Simulation summary

With HISS, we obtain for an O vacancy plus H close to the interface between monoclinic-phase HfO2(001) and amorphous SiO2 (within monoclinic HfO2, 0.2 Å away from interface no. 1) (remark: one site in one model; the defect moves or rebonds away from this site; includes a wider rearrangement of the stack; its depth differs with its charge; the same calculation in HSE06 missed its lab check) a +1/-1 transition energy with respect to the valence-band top of monoclinic HfO2 of 5.21 eV.